First-principles data

crystal & case & functional & hole effective mass (harmonic mean over directions) [m_0] \\
\hline
InSiS$_3$ & 2D sheet & HSE06 & 2.516 \\